compound & space group & system & theory & result \\
\hline
stannite SnHgCu$_2$Se$_4$ & I-42m, no. 121 & uniaxial strain ∥ [110]: +1.5%, transverse dimensions constant & PBEsol & lowest ω$_{opt}$(Γ) (< 0 if imaginary) 36.93 cm^-1 \\
gupeiite (triiron silicide) & - & -1.2% [110] uniaxial strain & PBEsol & lowest ω$_{opt}$(Γ) (< 0 if imaginary) 264.6 cm^-1 \\
Zr2InN & P63/mmc & +0.75% uniaxial strain along [0001] & HSE06 & lowest ω$_{opt}$(Γ) (< 0 if imaginary) 65.32 cm^-1 \\
Zr2SiGeO8 & I-4m2 & - & r2SCAN & lowest ω$_{opt}$(Γ) (< 0 if imaginary) 122.6 cm^-1; direction-averaged optical dielectric constant 4.013; n$_{avg}$ (long-wavelength limit, mean over directions) 2.003; Δn (n$_e$ − n$_o$) 0.070 \\
ordered Mg$_{0.2}$Zn$_{0.8}$S$_{0.2}$Se$_{0.8}$ & I-4m2, no. 119 & -1% [001] uniaxial strain & SevenNet-l3i5 (machine-learned potential) & lowest ω$_{opt}$(Γ) (< 0 if imaginary) 44.25 cm^-1 \\
ordered Cd$_{0.4}$Zn$_{0.6}$S$_{0.2}$Se$_{0.8}$ & R3m, no. 160 & - & r2SCAN & lowest ω$_{opt}$(Γ) (< 0 if imaginary) 28.17 cm^-1 \\
Al$_2$ZnSeTe$_3$ & P1, no. 1 & -1.5% [001] uniaxial strain & PBEsol & lowest ω$_{opt}$(Γ) (< 0 if imaginary) 62.13 cm^-1; direction-averaged optical dielectric constant 8.284; n$_{avg}$ (long-wavelength limit, mean over directions) 2.878 \\
Al$_4$NAs$_2$P & P3m1, no. 156 & - & r2SCAN & lowest ω$_{opt}$(Γ) (< 0 if imaginary) 59.85 cm^-1 \\